Compound & Symmetry & System & Functional & Remark & Result \\
\hline
RuCp2 adsorbed on fluorinated bixbyite Y2O3(111), with 3.1 bridging F per nm² & - & molecular adsorption, coverage 0.52 nm⁻² & ωB97M-V//r2SCAN+rVV10 & not checked against measurements & ΔE$_{ads}$ (negative means binding) -1.21 eV \\
junction of two C11b-phase MoSi$_{2}$(110) electrodes with interfacial S at an areal density of 7.1 atoms nm⁻² & - & stack order bottom → top, close-packed rows ∥ & r2SCAN & an idealized interface & mean net Bader charge on interlayer S -1.23 e; nearest-neighbor S-Si distance (shortest) 2.22 Å; nearest-neighbor S-Mo distance (shortest) 2.44 Å \\
tetragonal PTO & - & substitutional Ni on the Pb site & r2SCAN & - & number of unpaired electrons per defect of charge +1 1; number of unpaired electrons per defect of charge 0 0.0; number of unpaired electrons per defect of charge -1 1; Ni site-projected magnetic moment inside the PAW augmentation sphere, defect charge -1 0.89 Bohr magnetons \\
product complex of the gas-phase abstraction Cu(acac)2 + OH → Cu(CH3C(O)CHC(CH2)O)(acac) + H2O & - & triplet; acac: acetylacetonate & PBE0-D3(BJ)//ωB97X-D3(BJ) & not checked against measurements & enthalpy at 298 K with respect to the infinitely separated reactants -127.3 kJ/mol \\
Nb monovacancy in a-Ni$_{60}$Nb$_{40}$ & - & mean across local environments, one per site & PBEsol on r2SCAN geometries & not checked against measurements; a learned potential made the glass; only 2 sites gave a value; sites were chosen for an easy hop of the host's atom & ΔE‡ for a neighboring Nb atom hopping into the vacancy 0.86 eV \\
indium–mercury neutral-atom pair in isolation & - & lowest-energy state found, zero impact parameter, as a function of c.m. collision energy & scalar-relativistic PBE0 & not checked against measurements & distance of closest approach r$_{0}$ at E = 1 eV 2.303 Å; distance of closest approach r$_{0}$ at E = 3 eV 2.096 Å; distance of closest approach r$_{0}$ at E = 10 eV 1.829 Å; distance of closest approach r$_{0}$ at E = 30 eV 1.571 Å; distance of closest approach r$_{0}$ at E = 100 eV 1.283 Å; distance of closest approach r$_{0}$ at E = 300 eV 1.022 Å \\
IGZO & P2/m & Ga on the Zn site next to an In vacancy defect, cation-ordered cell, minimum-energy defect configuration for every charge state & r2SCAN & not checked against measurements & charge-state -2 relaxation volume, Fermi level pinned to the valence band edge -2.4 Å3; V$_{rel}$ (q = -2, E$_{F}$ = CBM) -8.7 Å3; strain derivative of the defect formation energy, dE_f/dε, for biaxial tension in the (001) plane, q = -2, E$_{F}$ at the VBM 20 meV/%; strain coefficient of the formation energy for uniaxial stress along [100], tension positive, charge state q = -2, E$_{F}$ = VBM 25 meV/% \\
amorphous SiBCN with 8 at.% H (Si$_{28}$B$_{24}$N$_{54}$C$_{8}$H$_{10}$ model) & - & reaction Si-C + HF → Si-F + H-C of one molecule with one Si-C bond, representative scissile bond of 1.9 Å, attacked Si center bearing 3 N and 1 C, departing C bearing 2 B and 2 Si, angled 99°, 107° and 119° from that bond & PBE0-D3(BJ) on r2SCAN+rVV10 geometries & the glass is a bond-switching model; this glass's gap and easiest reactions may be those of defects & theoretical Γ-point band gap of the cell before the molecule is introduced 4.09 eV \\
α-Al2O3 & R-3c & interstitial Ir, net spin 1 μB at charge +2 and 0 μB at charge +1 & r2SCAN & this method missed its lab check & (+2/+1) CTL above the VBM 3.78 eV; (+2/+1) CTL below the CBM 3.37 eV \\
amorphous In-Ga-Zn-O (In:Ga:Zn = 2:2:1) & - & O atom (bonded to 1 In, 1 Ga and 2 Zn at 1.97 to 2.20 Å), pristine structure from quench run 4 & r2SCAN & such values missed their lab check; a learned potential made the glass & C_Q(¹⁷O) 1.78 MHz; quadrupolar asymmetry parameter η$_{Q}$ 0.37 \\
cubic rocksalt (B1) AlN with lithium and vanadium substituting 16.7% and 16.7% of the cations, respectively & - & zero external stress, random alloy modelled by one Al$_{32}$Li$_{8}$V$_{8}$N$_{48}$ SQS & r2SCAN & not checked against measurements & lattice constant a 4.071 Å \\
methylated amorphous SiO$_{2}$ with 2.8 × 10¹⁴ Si-CH$_{3}$/cm² and 1.4 × 10¹⁴ OH/cm² (SiOCH model) & - & reaction AcOH → OAc* + H* (by O-H scission, opening one of the surface's Si-O bonds; AcOH = acetic acid), A = 1.45 nm² per cell & HSE06-D3(BJ)//r2SCAN+rVV10 & r2SCAN+rVV10 missed its lab check on barriers; a lower, reacted state exists; one patch of a glass that a learned potential made; the slab may have a lower form & activation barrier from the adsorbed state 1.63 eV \\
Lu,Ta-codoped polar orthorhombic ZrO$_{2}$ (Pca2₁) with 6.25% Lu and 6.25% Ta on the cation sites & - & fully relaxed at zero stress, one Zr$_{28}$Lu$_{2}$Ta$_{2}$O$_{64}$ special quasirandom structure, uniform switching path that exchanges the polar and spacer layers & PBEsol & not checked against measurements & ΔE(reversed − initial), same dopant site occupancy -1.2 meV per formula unit; spontaneous polarisation along c, taken as half the switched charge 54.4 μC/cm2 \\
monoclinic HfO2 & P21/c & F on O's site, charge 0, spin 1/2, on the O site with 3 Hf at a mean 2.08 Å, about C1 symmetry, nucleus: Hf with 7 O at 2.04 to 2.26 Å, 5.66 Å from the atom with the most spin & PBEsol on HSE06 geometries & hardly checked against measurements for such a metal; the orbital term is left out, and may be large; the isotropic part lacks core polarization & isotropic hyperfine coupling constant of ¹⁷⁷Hf 18.1 MHz; axial hyperfine constant b of hafnium-177 with A∥ = a + 2b -0.53 MHz \\
gas-phase ligand exchange Rh(CH2CHCHCH2)Cp + Al(CH3)3 → Rh(CH2CHCHCH2)(CH3) + Al(CH3)2Cp & - & - & CCSD(T)//ωB97X-D3(BJ) & not checked against measurements & enthalpy change from reactants to products at 298 K 209.3 kJ/mol \\
homogeneous gas-phase protolytic reaction between In(CH$_{3}$)$_{3}$ and HCl producing In(CH$_{3}$)$_{2}$Cl and CH$_{4}$ & - & - & transition-state theory with Eckart tunneling on PW6B95-D3(BJ)//ωB97X-D3(BJ) & the same calculation in ωB97M-V missed its lab check on rates & decadic logarithm of the reaction rate constant in cm³ per molecule per second at 100 °C in the high-pressure limit -14.9; decadic logarithm of the reaction rate constant in cm³ per molecule per second at 200 °C in the high-pressure limit -14.6; decadic logarithm of the reaction rate constant in cm³ per molecule per second at 300 °C in the high-pressure limit -14.4; decadic logarithm of the reaction rate constant in cm³ per molecule per second at 400 °C in the high-pressure limit -14.2 \\